Calculated properties

Formula  Case  Functional  Remark  Result
gaseous GeMe2(CF3)  name: dimethyl(trifluoromethyl)germanium  ωB97X-D3(BJ)  -  zero-point energy 2.370 eV
gaseous HfEtCl3⁻  doublet, anion of: trichloro(ethyl)hafnium  ωB97X-D3(BJ)  -  zero-point energy 1.807 eV
gaseous IrCl2(OH)⁺  doublet, cation of: dichloro(hydroxo)iridium  ωB97X-D3(BJ)  -  zero-point energy 0.460 eV; lowest harmonic wavenumber 82 cm-1; highest harmonic wavenumber 3655 cm-1
gaseous CHFBr2⁻  doublet, in loosely held pieces, anion of: dibromofluoromethane  ωB97X-D3(BJ)  -  zero-point energy 0.471 eV; lowest harmonic wavenumber 36 cm-1; highest harmonic wavenumber 2978 cm-1
gaseous Mo(iPrCp)2H  name: hydridobis(isopropylcyclopentadienyl)molybdenum  ωB97X-D3(BJ)  -  zero-point energy 9.487 eV
gaseous SeEtCl⁺  doublet, cation of: chloro(ethyl)selenium  ωB97X-D3(BJ)  -  zero-point energy 1.839 eV
gaseous SiMe2(vinyl)⁺  singlet, cation of: dimethyl(vinyl)silicon  ωB97X-D3(BJ)  -  zero-point energy 3.178 eV
gaseous Ru(PMe3)⁻  doublet, anion of: (trimethylphosphine)ruthenium  ωB97X-D3(BJ)  -  zero-point energy 3.098 eV
gaseous PbOCl2⁻  doublet, anion of: dichlorooxolead  ωB97X-D3(BJ)  -  zero-point energy 0.078 eV
gaseous PbS⁺  doublet, cation of: lead monosulfide  ωB97X-D3(BJ)  -  zero-point energy 0.024 eV; harmonic wavenumber 383 cm-1
gaseous SiOCl2  name: dichlorooxosilicon  ωB97X-D3(BJ)  -  zero-point energy 0.202 eV
gaseous ZnS  name: zinc monosulfide  ωB97X-D3(BJ)  -  zero-point energy 0.029 eV; harmonic wavenumber 469 cm-1
gaseous GaMe3(OH2)⁻  doublet, in loosely held pieces, anion of: aquatrimethylgallium  ωB97X-D3(BJ)  the ion is at best metastable  zero-point energy 3.488 eV
gaseous CH2ClCH2Cl⁺  doublet, cation of: 1,2-dichloroethane  ωB97X-D3(BJ)  -  zero-point energy 1.604 eV; lowest harmonic wavenumber 182 cm-1; highest harmonic wavenumber 3223 cm-1
gaseous Ru(cod)(CO)⁺  doublet, cation of: carbonyl(1,5-cyclooctadiene)ruthenium  ωB97X-D3(BJ)  -  zero-point energy 5.265 eV
gaseous HfBr4⁺  doublet, cation of: hafnium tetrabromide  ωB97X-D3(BJ)  -  zero-point energy 0.087 eV; lowest harmonic wavenumber 40 cm-1; highest harmonic wavenumber 321 cm-1
gaseous IrCp(CO)(NCMe)⁺  doublet, cation of: (acetonitrile)(carbonyl)(cyclopentadienyl)iridium  ωB97X-D3(BJ)  -  zero-point energy 3.854 eV
gaseous CuCl(PH3)⁻  doublet, anion of: chloro(phosphine)copper  ωB97X-D3(BJ)  -  zero-point energy 0.645 eV; lowest harmonic wavenumber 58 cm-1; highest harmonic wavenumber 2495 cm-1
gaseous SnCl(NH2)2  name: diamidochlorotin  ωB97X-D3(BJ)  -  zero-point energy 1.394 eV; lowest harmonic wavenumber 69 cm-1; highest harmonic wavenumber 3638 cm-1
gaseous Hf(vinyl)(OMe)3⁺  doublet, cation of: trimethoxo(vinyl)hafnium  ωB97X-D3(BJ)  -  zero-point energy 4.483 eV
gaseous MoMeCl5⁻  doublet, anion of: pentachloro(methyl)molybdenum  ωB97X-D3(BJ)  -  zero-point energy 1.180 eV
gaseous CuCp(py)⁻  doublet, anion of: (cyclopentadienyl)(pyridine)copper  ωB97X-D3(BJ)  -  zero-point energy 4.600 eV
gaseous MoSF2  name: difluorosulfidomolybdenum  ωB97X-D3(BJ)  -  zero-point energy 0.148 eV
gaseous Mg(SMe)2⁻  doublet, anion of: bis(methanethiolato)magnesium  ωB97X-D3(BJ)  -  zero-point energy 2.108 eV